HSE06 run on cubic NbVMo2(110) surface in Fm-3m, 8.8 Å slab finished: vacuum work function = 4.58 eV
PBEsol run on tetragonal CaGe3(101) surface in I4/mmm, 12.6 Å slab finished: vacuum work function = 4.14 eV
PBEsol run on tetragonal Co2ZnGe(110) surface in P4/mmm, 8.0 Å slab finished: vacuum work function = 4.88 eV
PBEsol run on orthorhombic Mg2Rh3Si(010) surface in Cmmm, 6.3 Å slab finished: vacuum work function = 4.54 eV
r2SCAN run on Rh4NiZn, (100)-oriented film, around 13 Å in thickness, indices relative to the ordered structure's axes, outermost Ni exchanged for Pt finished: vacuum work function = 5.12 eV
rVV10 run on tetragonal V3Te2 in I4/mmm, 2D slab, 3L finished: vacuum work function = 4.02 eV
PBEsol run on KTl, (11-20)-oriented film, ~11 Å thick, outermost Tl replaced by Hg (remark: doubtful: the cells may differ in a second way, such as a distortion that only some of them made, so their differences needn't come from the stated change) finished: vacuum work function = 2.69 eV
PBEsol run on monoclinic Y3Au2Ge4(001) surface in C2/m, 16.0 Å slab finished: vacuum work function = 4.02 eV
mBEEF run on orthorhombic MgScNi(001) surface in Cmcm, 5.7 Å slab finished: vacuum work function = 3.65 eV
PBEsol run on CrNi4 in I4/m, (110) surface, 3.9 Å film finished: vacuum work function = 4.72 eV
HSE06 run on trigonal La2Pt3NiIn2(11-20) surface in P3m1, 9.1 Å slab finished: vacuum work function = 3.51 eV
r2SCAN run on trigonal SrCaNi3(11-20) surface in P3m1, 8.0 Å slab finished: vacuum work function = 2.99 eV
r2SCAN run on tetragonal TaRhCoZn(100) surface in I-4m2, 4.0 Å slab finished: vacuum work function = 4.70 eV
HSE06 run on tetragonal Co2Zn2Ga(100) surface in P4/mbm, 8.8 Å slab (remark: doubtful) finished: vacuum work function = 3.99 eV
r²SCAN+rVV10 run on tetragonal CoAuSn4(101) surface in P4/mmm, 14.8 Å slab finished: vacuum work function = 4.35 eV
PBEsol run on YMnPdSi2, (100)-oriented film, ~8 Å thick, outermost Mn replaced by Fe (remark: doubtful) finished: vacuum work function = 4.17 eV
r2SCAN run on tetragonal Ta8Au(001) surface in I4/mmm, 6.8 Å slab finished: vacuum work function = 4.06 eV
PBEsol run on tetragonal Fe4Co3PtNi2(110) surface in P4mm, 4.0 Å slab finished: vacuum work function = 4.99 eV
HSE06 run on tetragonal Nb2Si(101) surface in I4/mcm, 3.9 Å slab finished: vacuum work function = 4.00 eV
PBEsol run on monoclinic W2Mo2Co(010) surface in Cm, 7.8 Å slab finished: vacuum work function = 4.02 eV
r²SCAN+rVV10 run on orthorhombic Mg3PdAu(010) surface in Cmcm, 7.9 Å slab finished: vacuum work function = 3.33 eV
HISS run on tetragonal NiSe2(001) surface in I41/amd, 9.7 Å slab finished: vacuum work function = 5.48 eV
MVS run on cubic CoCuAl2(110) surface in Fm-3m, 4.1 Å slab finished: vacuum work function = 4.74 eV
r2SCAN run on tetragonal VMo(101) surface in P4/nmm, 10.9 Å slab finished: vacuum work function = 4.17 eV